| formula | symmetry | case | method | remark | result |
|---|---|---|---|---|---|
| CoPd₂Ni₄(11-20) | R3m | 6.4 Å film | DFT-PBEsol | - | density of electronic states g(E) within roughly 0.2 eV on either side of the Fermi level 1.516 states/eV per atom; near-E_F spin polarization -74.89 %; maximum site-projected spin moment 1.997 Bohr magnetons |
| CaY2As2 | P4/mbm | (100) surface, 11.6 Å film | optB88-vdW | - | density of electronic states g(E) within roughly 0.2 eV on either side of the Fermi level 0.455 states/eV per atom |
| Sc₄TiN₅(110) | I4/mmm | 6.6 Å film | HSEsol | - | density of electronic states g(E) within roughly 0.2 eV on either side of the Fermi level 0.123 states/eV per atom |
| TiNb2Mn3 | P4/mmm | (110) surface, 4.2 Å film | mBEEF | doubtful | density of electronic states g(E) within roughly 0.2 eV on either side of the Fermi level 1.000 states/eV per atom; near-E_F spin polarization -33.88 %; maximum site-projected spin moment 2.775 Bohr magnetons |
| CeCuOTe | P4/nmm | (100) surface, 6.0 Å film | PBEsol+SOC | - | density of electronic states g(E) within roughly 0.2 eV on either side of the Fermi level 1.845 states/eV per atom; maximum site-projected spin moment 0.855 Bohr magnetons; largest absolute orbital contribution to an atom's magnetic moment 1.122 Bohr magnetons |
| Ag4Cu3 | C2/m | (110) surface, 10.9 Å film | hybrid DFT (HSE06) | - | density of electronic states g(E) within roughly 0.2 eV on either side of the Fermi level 0.232 states/eV per atom |
| YGaGe | P3m1 | - | hybrid DFT (HSE06) | - | density of electronic states g(E) within roughly 0.2 eV on either side of the Fermi level 0.139 states/eV per atom |
| Na₂TcI₆ | R-3 | freestanding sheet, 2 layers | DFT (LDA) | - | density of electronic states g(E) within roughly 0.2 eV on either side of the Fermi level 1.096 states/eV per atom |